{"formula": "triclinic disilver dimolybdate", "case": "vacancy on the molybdenum sublattice, atomic position 2i: 0.33, 0.32, 0.75", "xc": "r2SCAN with HSE06 band edges", "remark": "further charges may be stable", "(-/2-) thermodynamic transition level above the valence band edge [eV]": 1.36, "(-/2-) thermodynamic transition level below the conduction band edge [eV]": 1.73, "(2-/5-) thermodynamic transition level above the valence band edge [eV]": 2.35, "(2-/5-) thermodynamic transition level below the conduction band edge [eV]": 0.73, "(5-/6-) thermodynamic transition level above the valence band edge [eV]": 2.75, "(5-/6-) thermodynamic transition level below the conduction band edge [eV]": 0.33}
{"formula": "InP", "case": "Al migration by the interstitial mechanism, zinc-blende, charge +1", "xc": "RPA+ on HSE06's orbitals", "remark": "The program warned of gap_may_close", "migration energy for three-dimensional diffusion [eV]": 0.69}
{"formula": "EuBr2F", "sg": "P6_3/mmc, hexagonal", "xc": "r2SCAN+rVV10", "volume [A^3/atom]": 24.5}
{"formula": "W7MoSe16", "sg": "P-6m2, hexagonal", "case": "selenium antisite on the tungsten site, Wyckoff position 3k (0.83, 0.17, 0.5)", "xc": "r2SCAN+rVV10 with HSE06 band edges", "(+/0) thermodynamic transition level above the valence band edge [eV]": 0.06, "(+/0) thermodynamic transition level below the conduction band edge [eV]": 1.42, "(0/-) thermodynamic transition level above the valence band edge [eV]": 0.81, "(0/-) thermodynamic transition level below the conduction band edge [eV]": 0.67, "(-/2-) thermodynamic transition level above the valence band edge [eV]": 1.39, "(-/2-) thermodynamic transition level below the conduction band edge [eV]": 0.09}
{"formula": "SrMg3SiN4", "sg": "I4_1/a, tetragonal", "case": "substitutional aluminum impurity at the silicon site, under the most favorable growth conditions for the defect", "xc": "r2SCAN with HSE06 band edges", "remark": "further charges may be stable", "midgap formation energy [eV]": -0.04}
{"formula": "cubic double perovskite Ba2YBiO6", "case": "(110) slab, terminated by half a layer of O over half a layer of O and Ba2YBiO2", "xc": "r2SCAN", "outward shift δz of outer O atoms with respect to mid-slab [Å]": -0.57}
{"formula": "TaP", "sg": "I41md", "case": "(101) surface, ending in P over Ta", "xc": "r2SCAN", "WF [eV]": 5.14}
{"formula": "FeSi4As4", "sg": "P1", "case": "As vacancy, site 1a at 0.16 0.02 0.31", "xc": "r2SCAN with HSE06 band edges", "remark": "further charges may be stable", "number of unpaired electrons (q = +1)": 0.00, "number of unpaired electrons (q = 0)": 1, "number of unpaired electrons (q = -1)": 0.00, "number of unpaired electrons (q = -3)": 0.00}
{"formula": "wurtzite AlN", "sg": "P63mc", "case": "Zr on Al's site next to a vacancy of Al", "xc": "HSE06", "(2+/+) thermodynamic transition level above the valence band edge [eV]": 0.09, "(2+/+) thermodynamic transition level below the conduction band edge [eV]": 5.51, "(+/0) thermodynamic transition level above the valence band edge [eV]": 1.02, "(+/0) thermodynamic transition level below the conduction band edge [eV]": 4.58, "(0/-) thermodynamic transition level above the valence band edge [eV]": 2.00, "(0/-) thermodynamic transition level below the conduction band edge [eV]": 3.60}
{"formula": "Ba2MgGa2P4", "sg": "C2/m, monoclinic", "case": "substitutional carbon impurity at the phosphorus site, atomic position 4i: 0.21, 0, 0.18", "xc": "r2SCAN with HSE06 band edges", "(+/-) thermodynamic transition level above the valence band edge [eV]": 0.53, "(+/-) thermodynamic transition level below the conduction band edge [eV]": 0.38}
{"formula": "zinc(II) oxide", "case": "substitutional copper impurity at the zinc site", "measured": "ZnO (P63mc): defect level below the conduction band 0.17 eV (for Cu, acceptor, approximate)", "xc": "r2SCAN", "remark": "at or just beyond a band edge in HSE06", "(0/-) thermodynamic transition level above the valence band edge [eV]": 1.64}
{"formula": "MgGa4O7", "sg": "C2/c, monoclinic", "case": "substitutional dysprosium impurity at the magnesium site, under the most favorable growth conditions for the defect", "xc": "r2SCAN with HSE06 band edges", "E_form at the VBM (q = +1) [eV]": -3.02, "E_form at the VBM (q = 0) [eV]": 1.45, "E_form at the VBM (q = -1) [eV]": 6.13}
{"formula": "Ba2InO3F", "sg": "P4/nmm", "case": "K on Ba's site, site 2c at 0.25 0.25 0.38, in the growth that favours it most", "xc": "r2SCAN with HSE06 band edges", "remark": "further charges may be stable", "midgap formation energy [eV]": -0.05}
{"formula": "Sr2Ga2S5", "sg": "Pbca, orthorhombic", "case": "(100) slab, terminated by half a layer of Sr2S2 over S, from the bulk band edges", "xc": "r2SCAN", "IP [eV]": 5.30}
{"formula": "BiCoSeO6", "sg": "P-31c, trigonal", "case": "(10-10) slab, terminated by Co (out of CoSe) over half a layer of O, half a layer of O, Se (out of CoSe) and Bi2O4, from the bulk band edges", "xc": "r2SCAN+U", "electron affinity [eV]": 4.46}
{"formula": "CaGeSiO5", "sg": "C2/c", "case": "O vacancy, site 8f at 0.19 0.43 0.91", "xc": "DD-RSH-CAM", "(2+/0) thermodynamic transition level above the valence band edge [eV]": 5.19, "(2+/0) thermodynamic transition level below the conduction band edge [eV]": 2.49, "(0/-) thermodynamic transition level above the valence band edge [eV]": 6.83, "(0/-) thermodynamic transition level below the conduction band edge [eV]": 0.86, "(-/2-) thermodynamic transition level above the valence band edge [eV]": 7.07, "(-/2-) thermodynamic transition level below the conduction band edge [eV]": 0.61}